compound, case, functional, remark, result
Si dangling-bond defect of the Si_2O≡Si type near the interface of HfO2 on Si(001), "0.6 Å into the Si from interface 2, the lower (001) face of Si against HfO2, total charge 0, reaction: Si-H + H′2 → Si-H′ + HH′", r2SCAN+rVV10, one path at one site in one model; the reactants have a lower arrangement; the products have a lower arrangement; the same calculation in HSE06 missed its lab check, "reaction energy, ΔE 0.33 eV"
"BF3 adsorbed on bare Si(100), with buckled dimers (p(2×2))", "coverage 0.85 per nm², reacted: split into BF2 (on Si) and F (on Si), 1 B-F bond opened", ωB97M-V//r2SCAN+rVV10, the same calculation in r2SCAN+rVV10 missed its lab check; other products may be lower, reactive adsorption energy E_ads vs. gas-phase adsorbate (more negative = stronger binding) -1.73 eV
a-InGaZnO4 (cooling rate 3 K/ps), "O atom (bonded to 1 In, 1 Ga and 1 Zn at 1.83 to 2.08 Å), pristine, quenched model 2", LAK on r2SCAN geometries, such values missed their lab check; a learned potential made the glass, ¹⁷O QCC (C_Q) 4.26 MHz
Cl substituting for Si at the coincidence interface of tetragonal MoSi2(110) with Ti-terminated TiN(111), "area per solute 0.71 nm², supercell with 4:9 surface cells, rotation angle 0.1°, in-plane strains in TiN of 0.9% and 0.6%", DFT-PBEsol, "the same calculation in r2SCAN missed its lab check; an idealized interface, with no sites tried inside the TiN; the conductor would break within itself first", "Rice-Wang change in cleavage work per impurity atom (negative when embrittling), impurity left on the TiN side of the cleaved interface -4.21 eV"